Computed values

Crystal & Space group & Theory & Result \\
\hline
Fr3 La1 O8 P2 & P-3m1 & r2SCAN & density of states effective mass for electrons 0.43 mₑ; effective density of states at the conduction band edge at room temperature 7e+18 cm^-3; gap to the next-higher conduction band 0.25 eV; valence-band hole effective mass 8.4 mₑ; valence band DOS mass 15 mₑ; effective density of states in the valence band at room temperature 1.4e+21 cm^-3 \\
Fe5 K17 O16 & Cm & r2SCAN+U & hole effective mass at 13° from the a* axis 14 mₑ; hole effective mass m$_{h}$* at 13° from [001] 16 mₑ \\
Sr3PtIn & C2/m & r2SCAN & Drude plasma energy ħΩ_p 2.53 eV; root-mean-square Fermi velocity 4.14 ×10⁵ m/s; ρλ 33.7 ×10⁻¹⁶ Ω m²; minimum plasma energy ħω_p 1.98 eV; maximum plasma energy ħω_p 3.17 eV; electrical resistivity times electron mean free path (ρ·λ) for transport along the best axis 23.9 ×10⁻¹⁶ Ω m² \\
Cu1 Li4 O18 P6 & P1 & r2SCAN+U & E_above_hull 37 meV per atom; mass per unit volume 2.40 g/cm3 \\
C$_{20}$H$_{22}$N$_{2}$O & P1 & r2SCAN+rVV10 & density of states effective mass for electrons 8.4 mₑ; effective density of states at the conduction band edge at room temperature 6.2e+20 cm^-3; gap to the next-higher conduction band 0.03 eV; valence-band hole effective mass 5.7 mₑ; valence band DOS mass 5.1 mₑ; effective density of states in the valence band at room temperature 2.9e+20 cm^-3 \\
Bi6 O12 W1 & R-3 & r2SCAN & calculated ∂E$_{g}$/∂(ln V) 3.12 eV; calculated derivative of the smallest direct gap with respect to ln V 1.79 eV \\
Ag1 Ge2 La1 S6 & C2/c & r2SCAN & formation energy per atom -0.84 eV per atom \\
Hf2 Sc1 Si2 & P4/mbm & r2SCAN & Drude plasma energy ħΩ_p 2.78 eV; root-mean-square Fermi velocity 2.90 ×10⁵ m/s; ρλ 19.8 ×10⁻¹⁶ Ω m²; minimum plasma energy ħω_p 2.68 eV; maximum plasma energy ħω_p 2.96 eV; electrical resistivity times electron mean free path (ρ·λ) for transport along the best axis 17.4 ×10⁻¹⁶ Ω m² \\